Computed values

Task: estimate the PBEsol result for the (10-10) Sn3Mg6Ba2 surface (P-62m, No. 189) (7.6 Å film).
Answer: density of states within about 0.2 eV of the Fermi level 0.372 states/eV per atom

Q: What does r2SCAN give for the (010) SnIr2Sr2 surface (C2/c, No. 15) (9.1 Å film)?
A: The density of states within about 0.2 eV of the Fermi level is 0.527 states/eV per atom.

Q: What does HSE03 give for BiZnCu (Cmcm, No. 63)?
A: The density of states within about 0.2 eV of the Fermi level is 0.260 states/eV per atom.

Task: estimate the PBEsol result for a (11-20) film of PdBaAs (about 9 Å thick).
Answer: density of states within about 0.2 eV of the Fermi level 0.773 states/eV per atom

Task: estimate the r2SCAN result for the (110) surface of MgAu2Bi (P4/mmm) (12.1 Å film) (remark: doubtful).
Answer: density of states within about 0.2 eV of the Fermi level 0.305 states/eV per atom

Q: What does r2SCAN give for a (001) film of Rh3Ti2 (about 8 Å thick, with Co for the outermost Rh) (remark: doubtful)?
A: The density of states within about 0.2 eV of the Fermi level is 0.475 states/eV per atom, the spin polarisation near the Fermi level is 27.80 % and the largest spin moment on one atom is 1.452 μB.

Task: estimate the HSE06 result for the (110) PdCo4Hf5 surface (P4/mmm, No. 123) (8.8 Å film).
Answer: density of states within about 0.2 eV of the Fermi level 0.409 states/eV per atom, spin polarisation near the Fermi level 18.06 % and largest spin moment on one atom 1.773 μB

Task: estimate the LDA result for the (010) V2AlTiC4 surface (C2/m, No. 12) (7.4 Å film).
Answer: density of states within about 0.2 eV of the Fermi level 0.416 states/eV per atom

Q: What does AM05 give for BiAuPd4Mg2 (R-3m, No. 166)?
A: The density of states within about 0.2 eV of the Fermi level is 0.387 states/eV per atom.

Q: What does PBEsol give for the (110) VNb4C5 surface (C2/m, No. 12) (8.8 Å film)?
A: The density of states within about 0.2 eV of the Fermi level is 0.450 states/eV per atom.

Q: What does HSE06 give for the (11-20) Hf2Mg3 surface (R-3m, No. 166) (9.5 Å film)?
A: The density of states within about 0.2 eV of the Fermi level is 0.576 states/eV per atom.

Task: estimate the PBEsol result for a sheet of 1T-chromium ditelluride (3 layers).
Answer: density of states within about 0.2 eV of the Fermi level 0.564 states/eV per atom, spin polarisation near the Fermi level 56.14 % and largest spin moment on one atom 2.680 μB